Ir2Nb3Pd [P4/mmm, tetragonal]
functional: DFT (r2SCAN)
Drude plasma frequency: 6.20 eV
rms band velocity at the Fermi level: 5.39 ×10⁵ m/s
product of resistivity and mean free path: 7.42 ×10⁻¹⁶ Ω m²
min. plasma freq.: 4.76 eV
maximum plasma frequency: 6.81 eV
resistivity scaling figure of merit ρλ for the best axis: 6.21 ×10⁻¹⁶ Ω m²

RhTaV2 [P4_2/mmc, tetragonal]
functional: DFT (r2SCAN)
Drude plasma frequency: 3.47 eV
rms band velocity at the Fermi level: 3.54 ×10⁵ m/s
product of resistivity and mean free path: 15.1 ×10⁻¹⁶ Ω m²
min. plasma freq.: 3.40 eV
maximum plasma frequency: 3.61 eV
resistivity scaling figure of merit ρλ for the best axis: 13.7 ×10⁻¹⁶ Ω m²

Ag9Ga2Sr3 [Immm, orthorhombic]
functional: DFT (r2SCAN)
Drude plasma frequency: 4.17 eV
rms band velocity at the Fermi level: 6.15 ×10⁵ m/s
product of resistivity and mean free path: 18.7 ×10⁻¹⁶ Ω m²
min. plasma freq.: 3.42 eV
maximum plasma frequency: 5.09 eV
resistivity scaling figure of merit ρλ for the best axis: 12.8 ×10⁻¹⁶ Ω m²

Ag7Se [Fm-3m]
functional: DFT (r2SCAN)
Drude plasma frequency: 5.04 eV
rms band velocity at the Fermi level: 9.00 ×10⁵ m/s
product of resistivity and mean free path: 18.1 ×10⁻¹⁶ Ω m²

Cu3Zn2Al8 [Cmmm]
functional: DFT (r2SCAN)
Drude plasma frequency: 5.46 eV
rms band velocity at the Fermi level: 8.02 ×10⁵ m/s
product of resistivity and mean free path: 14.4 ×10⁻¹⁶ Ω m²
min. plasma freq.: 5.35 eV
maximum plasma frequency: 5.53 eV
resistivity scaling figure of merit ρλ for the best axis: 14.0 ×10⁻¹⁶ Ω m²

CaPd4Al8 [I4/mmm]
functional: DFT (r2SCAN)
Drude plasma frequency: 4.55 eV
rms band velocity at the Fermi level: 7.30 ×10⁵ m/s
product of resistivity and mean free path: 18.0 ×10⁻¹⁶ Ω m²
min. plasma freq.: 3.95 eV
maximum plasma frequency: 4.82 eV
resistivity scaling figure of merit ρλ for the best axis: 16.5 ×10⁻¹⁶ Ω m²

S4SnTi [C2/m, monoclinic]
functional: r2SCAN+rVV10
Drude plasma frequency: 0.30 eV
rms band velocity at the Fermi level: 1.55 ×10⁵ m/s
product of resistivity and mean free path: 973 ×10⁻¹⁶ Ω m²
min. plasma freq.: 0.25 eV
maximum plasma frequency: 0.34 eV
resistivity scaling figure of merit ρλ for the best axis: 775 ×10⁻¹⁶ Ω m²

Al3NiRu2 [P4/mmm, tetragonal]
functional: DFT (r2SCAN)
Drude plasma frequency: 5.51 eV
rms band velocity at the Fermi level: 5.43 ×10⁵ m/s
product of resistivity and mean free path: 9.98 ×10⁻¹⁶ Ω m²
min. plasma freq.: 4.36 eV
maximum plasma frequency: 6.00 eV
resistivity scaling figure of merit ρλ for the best axis: 8.24 ×10⁻¹⁶ Ω m²

Mg3Sc4Sn [R-3m, rhombohedral]
functional: DFT (r2SCAN)
Drude plasma frequency: 2.65 eV
rms band velocity at the Fermi level: 2.99 ×10⁵ m/s
product of resistivity and mean free path: 22.4 ×10⁻¹⁶ Ω m²
min. plasma freq.: 2.63 eV
maximum plasma frequency: 2.67 eV
resistivity scaling figure of merit ρλ for the best axis: 21.9 ×10⁻¹⁶ Ω m²

Au2BiCa [Amm2, orthorhombic]
functional: DFT (r2SCAN)
Drude plasma frequency: 5.46 eV
rms band velocity at the Fermi level: 8.15 ×10⁵ m/s
product of resistivity and mean free path: 14.1 ×10⁻¹⁶ Ω m²
min. plasma freq.: 4.90 eV
maximum plasma frequency: 6.02 eV
resistivity scaling figure of merit ρλ for the best axis: 12.1 ×10⁻¹⁶ Ω m²

CsCe2Se5 [Cmcm]
functional: r2SCAN+rVV10
Drude plasma frequency: 0.44 eV
rms band velocity at the Fermi level: 0.41 ×10⁵ m/s
product of resistivity and mean free path: 166 ×10⁻¹⁶ Ω m²
min. plasma freq.: 0.02 eV
maximum plasma frequency: 0.76 eV
resistivity scaling figure of merit ρλ for the best axis: 56.1 ×10⁻¹⁶ Ω m²

NiRh3Sn4Sr2 [P-4m2, tetragonal]
functional: DFT (r2SCAN)
Drude plasma frequency: 4.04 eV
rms band velocity at the Fermi level: 4.53 ×10⁵ m/s
product of resistivity and mean free path: 14.5 ×10⁻¹⁶ Ω m²
min. plasma freq.: 2.52 eV
maximum plasma frequency: 4.61 eV
resistivity scaling figure of merit ρλ for the best axis: 11.1 ×10⁻¹⁶ Ω m²